Calculated properties

r²SCAN predicts that LaScGeN2O2 (space group P3m1) has a conduction-band effective mass of 0.65 m0. HSE predicts that Pb<sub>4</sub>GaTaO<sub>8</sub> (space group Cmmm) (lattice fixed to that of Ba<sub>4</sub>GaTaO<sub>8</sub>) has a theoretical bandgap energy of 2.87 eV. MACE-MPA-0 (machine-learned potential) gives Pd5AuIn4 (space group P4/mmm) a compression modulus of 111 GPa. HSE predicts that Sc<sub>3</sub>CoPb<sub>3</sub>Ge<sub>2</sub> (space group P-62m) (lattice fixed to that of Sc<sub>3</sub>CoGa<sub>3</sub>Ge<sub>2</sub>) has a DOS near E<sub>F</sub> (about ±0.2 eV) of 0.444 states/eV per atom.